| Compound | Space group | System | Theory | Remark | Result |
|---|---|---|---|---|---|
| Na2Ba2UO2S4 | P-1, triclinic | S on the O site | HSE06 | - | (0/2+) thermodynamic transition level above the valence band edge 0.59 eV; (0/2+) thermodynamic transition level below the conduction band edge 1.97 eV |
| 4H-silicon carbide | P63mc, hexagonal | B–O defect pair (B(Si)–O(C)) | HSE06 | B_Si–O_C(-1) may not be converged; at or just beyond a band edge in HSE06 | (-/0) thermodynamic transition level above the valence band edge 3.23 eV; (-/0) thermodynamic transition level below the conduction band edge -0.09 eV |
| Cd4Al6MoO16 | I-43m, cubic | O vacancy, 24g site at (0.14, 0.14, 0.57) | HSE06 | further charges may be stable | (+/2+) thermodynamic transition level above the valence band edge 3.06 eV; (+/2+) thermodynamic transition level below the conduction band edge 1.69 eV; (0/+) thermodynamic transition level above the valence band edge 3.24 eV; (0/+) thermodynamic transition level below the conduction band edge 1.50 eV |
| B4 zinc oxide | - | N replacing O | PBE0 | the host may rearrange around N_O(+3) | (0/3+) thermodynamic transition level above the valence band edge 0.86 eV |
| K3Au3Sb2 | R-3m, rhombohedral | Ba replacing Au | DD-RSH-CAM | further charges may be stable | (0/+) thermodynamic transition level above the valence band edge 1.56 eV; (0/+) thermodynamic transition level below the conduction band edge 0.01 eV |
| bismuth(III) oxide (Bi2O3) | P21/c, monoclinic | Pb replacing Bi, crystallographic site 4e, x/a = 0.21, y/b = 0.59, z/c = 0.07 | r2SCAN with HSE06 band edges | further charges may be stable | (-/+) thermodynamic transition level above the valence band edge 0.62 eV; (-/+) thermodynamic transition level below the conduction band edge 2.71 eV |
| 2H-molybdenum disulphide | P63/mmc, hexagonal | Re–vacancy defect pair (Re(Mo)–V(S)) | r2SCAN | - | (0/+) thermodynamic transition level above the valence band edge -0.01 eV; (-/0) thermodynamic transition level above the valence band edge 0.65 eV |
| SrCuAs | P63/mmc, hexagonal | H interstitial | HSE06 | - | (-/0) thermodynamic transition level above the valence band edge 0.00 eV; (-/0) thermodynamic transition level below the conduction band edge 0.54 eV |